DFT results

Crystal	Space group	Theory	Result
BaTiGeO5	C2/c	r2SCAN	electron effective mass at 4° from the c axis 0.81 m_e; conduction-band effective mass along b 2.7 m_e; m_e* (4° from a*) 4.1 m_e
CoGaAlO₄	P4₁22	r2SCAN+U	effective mass of conduction electrons within the a–b plane 0.36 m_e; c-axis electron effective mass 0.37 m_e
PbCdI2Br2	C2/m	r2SCAN+rVV10	conduction-band effective mass along b 0.45 m_e; electron effective mass m_e* at 18° from the (001) normal 0.46 m_e; effective electron mass at 18° to the a direction 0.95 m_e
Eu₂(C₂O₄)(HPO₃)₂·4H₂O	P1̄	r2SCAN	electron effective mass along an axis tilted 5 degrees from [101] 8.5 m_e; effective electron mass at 10° to the b* axis 26 m_e